Computed values

Formula & Symmetry & Method & Result \\
\hline
MgZn2BeTe4 & Pmn21 & HSE06 & calculated energy gap 2.71 eV \\
Gd4PtGa12 & Im-3m & r2SCAN & ΔEf -0.66 eV atom⁻¹ \\